Q: What does rev-vdW-DF2 give for atomic F on Al$_{3}$Ta(110), Al termination, precovered by 17.2 F per nm² (surface cell area 1.4 nm²) (remark: the surface itself rearranges; the layer rearranges into a lower form than its reference; the layer has a lower arrangement that the search missed; may include a further rebuilding of the surface; the layer is metastable)?
A: The shortest bond from adsorbate F to surface Al is 1.83 Å.